DFT results

compound, space group, method, stiffness matrix element C46 [GPa]
Am(IO3)3, P21/c, r²SCAN, -1.0
Cu3Ga3Te4Se2, Cc, r2SCAN+rVV10, 10.0